Simulation summary

Task: estimate the anisotropic Eliashberg theory in r2SCAN result for ScTiN2 in C2/m (spin-orbit: if heavy).
Answer: anisotropic Eliashberg Tc with the r2SCAN functional (incl. SOC correction, if any) 1.6 K

Task: estimate the DFT (r2SCAN) result for the (110) surface of γ-CuBr in F-43m.
Answer: surface energy σ 0.1 J m⁻²